DFT results

- InGaZnO4 (R3m) with Zr on 11.1% of the Ga sites (1.4×10²¹ cm⁻³), crystal with Ga and Zn in separate layers, periodic array of neutral dopants, at the undoped r2SCAN lattice, no spin-orbit coupling: HSE06 on r²SCAN geometries (remark: not checked against measurements) band velocity relative to the undoped band's (corrected for the array's band folding, at the Fermi surface) 1.01, spectral weight kept by the unfolded band (at the Fermi surface) 96 %, share of the band on Zr (at the Fermi surface) 1.0 %, share of the band on the replaced atom before doping (at the Fermi surface) 1.8 %
- 3C-SiC, Hf-for-C substitution (Hf_C), neutral, Hf relaxed off the site, like an interstitial beside a vacancy, 1e20 defects/cm³: r²SCAN + T-matrix and Boltzmann transport (remark: this method missed its lab check; may not be converged in the phonon mesh) lattice thermal conductivity at 300 K (free paths limited by boundaries to 20 nm) 24.7 W/(m K), lattice thermal conductivity at 300 K (free paths limited by boundaries to 100 nm) 45.4 W/(m K), lattice thermal conductivity at 300 K (free paths limited by boundaries to 1000 nm) 63.7 W/(m K)
- hydroxylated monoclinic HfO₂(1̄11) surface (2.3 terminal OH/nm², 2.3 bridging OH/nm²), surface Hf atom (bonded to 6 O, and to I of the adsorbate; 1.6 Å below the adsorbate-free surface's top heavy atom; one of 3 alike) beside intact adsorbed HfI4, coverage 0.76 per nm²: r²SCAN+rVV10 (remark: at best metastable, as a reacted form is lower; a bond of the surface opens) shortest bond length Hf-O 2.02 Å, longest bond length Hf-O 2.22 Å, bond length Hf-I (to the adsorbate) 3.41 Å
- Sm-substituted Pbca ZrO₂ (antipolar orthorhombic), Sm/(all cations) = 18.8%, compensating O vacancy site fraction = 4.69%, stress-free, one quasi-random Zr26Sm6O61 cell: r²SCAN+rVV10 (remark: a more distorted form of the stress-free antipolar phase is lower) effective coordination number of Sm 6.9, mean bond length of Sm 2.362 Å, effective coordination number of Zr 6.5, mean bond length of Zr 2.139 Å, effective coordination number of O 3.3, mean bond length of O 2.163 Å
- Ta(NtBu)(NEt2)3 adsorbed on bare monoclinic ZrO2(-111), coverage 0.56 per nm², reacted: split into TaC12H29N3 (on O and Zr) and C4H10N (on Zr), 1 Ta-N bond opened: HSE06-D3//r²SCAN+rVV10 (remark: not checked against measurements; other products may be lower) reactive adsorption energy from the gas (negative if exothermic) -3.37 eV
- gas-phase reaction Ni(iPr-dad)2 → Ni(iPr-dad) + iPr-dad, iPr-dad: 1,4-diisopropyl-1,4-diazabutadiene: a collision-limit estimate on ωB97M(2)//PBE0-D3(BJ) with Lindemann falloff (remark: not checked against measurements; a ground state's spin is unsure; the products need a change of spin) log10 of an upper bound on the rate constant in s⁻¹ (300 °C, in 100 Pa of N2) 1.3
- gaseous Rh(hfac)(CO), name: carbonyl(hexafluoroacetylacetonato)rhodium: B2GP-PLYP-D3(BJ)//ωB97X-D3(BJ) electronic energy of the triplet relative to the singlet 0.44 eV
- Si(100)-(2×1):H,OH with one of each on every dimer and all OH along the same edge of the row, F atom (bonded to Si of the surface) of reacted NF3 (split into N (on Si) and 3 × F (on Si)), coverage 0.85 per nm²: PBEsol ΔSCF on r²SCAN+rVV10 geometries (remark: not checked against measurements; other products may be lower) core-level F 1s binding-energy shift (relative to F bonded to N in gaseous NF3) -4.98 eV
- breakdown of IrH(CO)₃ already adsorbed on iridium (111) into IrH(CO)₂* and CO*: optB88-vdW//rev-vdW-DF2 (remark: this method puts whole depositions too far uphill) reaction energy (each species adsorbed separately) -0.51 eV
- amorphous InGaZnO_x (In/Ga/Zn molar ratio 1/3/2), Ga atom (bonded to 4 O; 3.94 Å from the defect) at an O vacancy holding one H (charge -1; as H on metal; the missing O was bonded to 1 In and 2 Ga; nearest metals Ga at 1.8 Å, Ga at 2.0 Å, Ga at 2.8 Å, In at 3.0 Å and Zn at 3.3 Å): r2SCAN (remark: not checked against measurements; a learned potential made the glass; metals trap two of the electrons, and in HSE06 such forms are almost never as stable as charge +1; includes a lasting rearrangement of the glass; without the cell's charged background, about 0.2 eV higher per unit of positive charge; with the core hole its sign may differ) initial-state Ga 1s binding-energy shift (relative to its element's mean in the defect-free film) 0.20 eV, initial-state Ga 1s binding-energy shift (relative to the same atom without the defect) -0.15 eV
- the gas-phase reaction Ag(hfac)(PEt3) → Ag(hfac) + PEt3, hfac: hexafluoroacetylacetonato: PBE0-D3(BJ) Ag-P distance to the leaving ligand in the reactant 2.318 Å, total Wiberg-Mayer bond order to the leaving ligand 0.55, relaxed force constant of the bond that breaks 137 N/m, Bader charge on the leaving ligand in the reactant 0.36 e, electronic dissociation energy to unrelaxed fragments 210 kJ/mol
- SrF2(111), top Sr atom (originally bonded to 7 F) carrying 1 py (py = pyridine), 1.29 nm² cell: r²SCAN+rVV10 Bader charge of the Sr atom 1.72 e, total Bader charge of the ligands 0.02 e, outward displacement of the Sr atom 0.09 Å, length of the Sr atom's shortest bond to the surface 2.51 Å, number of the Sr atom's remaining bonds to the surface 7
- model 4 of SiO₂ on polar 4H-SiC surfaces, C atom (bonded to 3 Si at 1.79 to 1.80 Å; 2.0 Å from the defect's centre; 5.9 Å into the 4H-SiC from the interface at the C face (000-1) of 4H-SiC) at a Si vacancy (charge -2; spin moment 2 μB; 3.9 Å into the 4H-SiC from the interface at the C face (000-1) of 4H-SiC) in a stack: PBEsol ΔSCF on HSE06 geometries (remark: atoms' shifts narrowly missed their lab check; one small model of the interface) initial-state part of the C 1s shift (relative to the mean line inside the 4H-SiC without the defect) -1.78 eV, final-state (screening) part of the C 1s shift (relative to the mean line inside the 4H-SiC without the defect) -0.53 eV
- α-quartz SiO₂, H–As defect pair (Hᵢ–As_Si), net spin 1 μB at charge +1 and 0 μB at charge 0, in a metastable form at charge +1: HSE06 (remark: it has rearranged away from the named sites; one charge is never the lowest (negative U); such energies were too low in their lab check) vertical emission energy if radiative (electron capture at charge +1) 4.81 eV, vertical photoionization energy (electron release from charge 0) 7.68 eV, vertical emission energy if radiative (hole capture at charge 0) 0.15 eV, vertical photoionization energy (hole release from charge +1) 3.02 eV
- BaPtAs2 (Cmcm), r2SCAN structure, axes c < a < b: r2SCAN ballistic conductance per area (across the (111) plane) 0.399 ×10¹⁵ S/m²
- Cl substituting for Ru at the Σ3 (111)[11̄0] symmetric tilt grain boundary in RuAl with the CsCl structure, one solute atom per 0.62 nm²: RPBE (remark: not checked against measurements; the fracture surfaces are metastable) Rice-Wang change in the work of separation per solute atom (negative if embrittling) (solute at its most stable site on either fracture surface) -5.22 eV
- abstraction reaction SiH(CH₃)₃ + OH → Si(CH₃)₃ + H₂O in the gas phase: r²SCAN-D4//ωB97X-D3(BJ) (remark: the same calculation in ωB97M-V missed its lab check on activation energies) activation enthalpy at 298 K (from separated reactants, doublet path) -11.7 kJ/mol
- Cu2O(100) with 5.6 bridging OH per nm² (a model of copper's native oxide), HfCl4 adsorbed on a full inhibitor layer of ethanol (bound by EtOH + OH* → C2H5O* + H2O; 5.6 per nm²), less one molecule per cell,, 1.43 nm² cell, gas at 10 Pa: transition-state theory on r²SCAN+rVV10 (remark: not checked against measurements; with estimated vibrations) log10 of the equilibrium fractional coverage by the intact molecule, ignoring reactions (250 °C) -3.6
- amorphous InGaZnO4 of low density (5.24 g/cm³), Ga atom (bonded to 4 O; 3.88 Å from the defect) at an O vacancy holding one H (charge +1; as H on metal; the missing O was bonded to 2 In and 1 Zn; nearest metals In at 2.0 Å, In at 2.1 Å, Zn at 2.2 Å, Zn at 3.1 Å and Ga at 3.2 Å): r2SCAN (remark: not checked against measurements; a learned potential made the glass; without the cell's charged background, about 0.2 eV higher per unit of positive charge; with the core hole its sign may differ) initial-state Ga 1s binding-energy shift (relative to its element's mean in the defect-free film) 0.22 eV, initial-state Ga 1s binding-energy shift (relative to the same atom without the defect) 0.21 eV
- amorphous InGaZnO_x (In/Ga/Zn molar ratio 5/1/3), O atom (bonded to 4 In; 3.70 Å from the defect) at interstitial H (charge +1; as a hydroxyl; nearest metals Zn at 2.4 Å, In at 2.6 Å, Ga at 2.6 Å, In at 2.8 Å and In at 3.1 Å): r2SCAN (remark: not checked against measurements; a learned potential made the glass; without the cell's charged background, about 0.2 eV higher per unit of positive charge; with the core hole its sign may differ) initial-state O 1s binding-energy shift (relative to its element's mean in the defect-free film) 0.64 eV, initial-state O 1s binding-energy shift (relative to the same atom without the defect) 0.12 eV
- the gas-phase dissociation BuPO3H2 → CH2CH2P(O)(OH)2 + C2H5, parent molecule: butylphosphonic acid: PBE0-D3(BJ)//ωB97X-D3(BJ) (remark: not checked against measurements) bond dissociation energy at 0 K 3.60 eV
- second intermediate in the aqueous cleavage of the Si-O bond of Si(OH)3-OSiH3 (a cluster model of SiO2) by two HF, 3 further explicit waters, etchant at 1 mol/L, its parts already together, associative path; at this point: adduct: B3LYP-D4/C-PCM Si-O distance (bond to the leaving group) 1.862 Å, Si-F distance (new bond) 1.702 Å, angle between the new bond and the bond to the leaving group 178 degrees
- the transition state of the gas-phase oxidative addition RhCl(PF3) + CH3CH2I → Rh(C2H5)ClI(PF3), singlet path: ωB97X-D3(BJ) magnitude of the imaginary frequency 302 cm-1, Rh-C distance (additional bond between the two reactants) 2.49 Å, Rh-C Mayer bond order (additional bond between the two reactants) 0.16, Rh-H distance (additional bond between the two reactants) 2.00 Å, Rh-H Mayer bond order (additional bond between the two reactants) 0.13, total Hirshfeld charge on the first reactant's atoms -0.20 e
- Ag at the Σ17(410)[001] STGB in fcc Cu, one solute atom per 0.79 nm²: PBEsol (remark: only its sign in r2SCAN was checked against measurements) Rice-Wang change in the work of separation per solute atom (negative if embrittling) (solute left where the cleavage finds it) 0.18 eV